Calculations on ordered CuGa<sub>0.5</sub>Al<sub>0.5</sub>S<sub>2</sub> (I-4, No. 82) with DFT-HSE06 yield a net magnetization of 0.00 μB per atom.
Calculations on Hf6Pd4Pt3Ge4As3 (R3) with DFT-r2SCAN yield a net magnetization of 0.00 μB per atom.
With DFT-r2SCAN, we obtain for Mo25Re3 (Amm2) a net magnetization of 0.00 μB per atom.
With DFT-r2SCAN, we obtain for K<sub>2</sub>AgSbO<sub>4</sub> (P4/mmm, No. 123) a net magnetization of 0.00 μB per atom.
Calculations on Zn<sub>3</sub>In<sub>2</sub>GaAs<sub>3</sub>Te<sub>3</sub> (Pmm2, No. 25) with r²SCAN+rVV10 yield a net magnetization of 0.00 μB per atom.
With DFT-r2SCAN, we obtain for Nb<sub>2</sub>Si<sub>3</sub>As (Cmcm, No. 63) a net magnetization of 0.00 μB per atom.
Calculations on TaNb<sub>4</sub>Pb (Pmmn, No. 59) with DFT-r2SCAN yield a net magnetization of 0.00 μB per atom.
With r²SCAN+U, we obtain for Na2CrO4 (R-3) a net magnetization of 0.00 μB per atom.
Calculations on KScO2 (R-3m) with DFT-HSE06 yield a net magnetization of 0.00 μB per atom.
Calculations on HfTi7N8 (Fm-3m) with revTPSS yield a net magnetization of 0.00 μB per atom.
With DFT-PBEsol, we obtain for MnIrTe4 (P-3m1) a net magnetization of 0.00 μB per atom.
With DFT-r2SCAN, we obtain for CaZnSiO<sub>4</sub> (Pnma, No. 62) a net magnetization of 0.00 μB per atom.
With DFT-r2SCAN, we obtain for InHf<sub>4</sub>N<sub>3</sub> (P6<sub>3</sub>/mmc, No. 194) a net magnetization of 0.00 μB per atom.
Calculations on Ba<sub>2</sub>Gd<sub>7</sub>Sb<sub>5</sub>Te<sub>4</sub> (I4/mmm, No. 139) with DFT-r2SCAN yield a net magnetization of 0.00 μB per atom.
Calculations on Sc<sub>8</sub>ThN<sub>9</sub> (P-3m1, No. 164) with DFT-r2SCAN yield a net magnetization of 0.00 μB per atom.
Calculations on ordered CdTe<sub>0.5</sub>Se<sub>0.5</sub> (R3m, No. 160) with r²SCAN+rVV10 yield a net magnetization of 0.00 μB per atom.